- PdTiZr₂Si₄ [Pm]: SevenNet-0 (machine-learned potential) (remark: doubtful: it relaxed to a cell whose proportions differ from the given one's by over 8%) formation energy from the elements -0.70 eV/atom
- Na₂HF [P4/mmm], (1 1 0) surface, 9.4 Å film: GGA-PBEsol E_surf 0.25 J/m2
- TiN (titanium nitride), (0 0 1) surface, 14.9 Å film: LDA (VWN) (remark: doubtful: it includes the strain energy of another functional's geometry) E_surf 1.83 J/m2
- AlCu [P63/mmc], Au substituting for Cu, 1 in 18: LAK (remark: doubtful) electronic DOS in a window of about ±0.4 eV centered on the Fermi energy 0.210 states/eV per atom
- Pb₂CdHg₂Ni [R-3m], (11-20) surface, 9.3 Å film: GGA-PBE electronic DOS in a window of about ±0.2 eV centered on the Fermi energy 0.515 states/eV per atom
- SnSiO₄ [P2₁2₁2], (0 1 0) surface, 7.4 Å film: PBE0@PBE CBM depth below vacuum 4.53 eV
- AlAs [C2/m]: GFN1-xTB (tight binding) highest Γ-point phonon frequency of the simulation cell 438.8 cm^-1
- PtCoSi₄ [P4/mmm], (1 0 1) surface, 9.6 Å film: GGA-PBEsol average nearest-neighbour interatomic distance 2.325 Å, distance between the top and bottom atomic planes of the slab 7.904 Å, shortest interatomic distance 2.270 Å
- W2MoS3Se3 [Cm]: PBE+D3(BJ) formation energy from the elements -0.80 eV/atom
- alpha-silicon nitride, C dopant on a N site (site 3 of 4), 1 in 16: GGA-PBE a-axis lattice constant 7.821 Å, lattice constant c 5.690 Å, average bond length at the dopant site (3 nearest neighbors) 1.815 Å, lattice volume change on a per-atom basis 1.319 %
- La₄Zn₈C₄AsP₃ [I4mm]: MACE-MPA-0 (machine-learned potential) volume per atom 18.5 Å3/atom
- Ru₂GeSi [P2₁]: r²SCAN formation energy from the elements -0.45 eV/atom
- rock-salt RbH [Fm-3m], (110) surface, 10.5 Å film: revPBE+D3(BJ) ionisation energy 2.72 eV
- Pb2ScTaO6 [Amm2], neutral Ta-on-Pb antisite, 30-atom cell: GGA-PBE average outward relaxation of the first-neighbor shell around the defect -0.197 Å, largest atomic shift in the host crystal 0.769 Å
- BeSiP₂, film, in (11-20) orientation,, about 11 Å thick (on the ordered crystal's own axes): PBEsol+D3 CBM depth below vacuum 5.06 eV
- marcasite-type iron diselenide, (0 1 0) surface, 11.6 Å film: PET-OMat-S (machine-learned potential) E_surf 0.83 J/m2
- Ge₂STe [Cm]: GGA-PBEsol a-axis lattice constant 7.091 Å, b lattice parameter 3.976 Å, lattice constant c 6.796 Å, mass per unit volume 5.600 g/cm3, average nearest-neighbour interatomic distance 2.599 Å, lattice angle β of the conventional cell 109.3 degrees
- Ga₂In₃P₃As₂ [R3m]: GGA-PBEsol formation energy from the elements -0.23 eV/atom
- Rb2PtCl4 [P4/mmm], Bi substituting for Pt, 1 in 4: r²SCAN a-axis lattice constant 7.356 Å, lattice constant c 4.291 Å, average bond length at the dopant site (4 nearest neighbors) 2.722 Å, lattice volume change on a per-atom basis 2.404 %
- Zr₃C₂ [R-3c]: PET-OMAD-S (machine-learned potential) incompressibility 163 GPa
- BiTeI [P3m1], sheet, 1 layer: DFT-LDA (remark: doubtful) ionisation energy 6.00 eV
- Co (cobalt), film, in (0001) orientation,, about 14 Å thick, with Ni for the outermost Co: GGA-PBEsol electronic DOS in a window of about ±0.2 eV centered on the Fermi energy 1.102 states/eV per atom, spin polarization near the Fermi level -70.35 %, largest atomic spin magnetic moment 1.721 μ_B
- stannite GaZn₂CuSe₄, Mg dopant on a Cu site, 1 in 4: SevenNet-l3i5 (machine-learned potential) substitutional energy -1.57 eV
- SnMg₆As [Amm2], neutral vacant Mg site (next to 10 Mg and 2 Sn), 32-atom cell: GGA-PBEsol electronic DOS in a window of about ±0.4 eV centered on the Fermi energy 0.368 states/eV per atom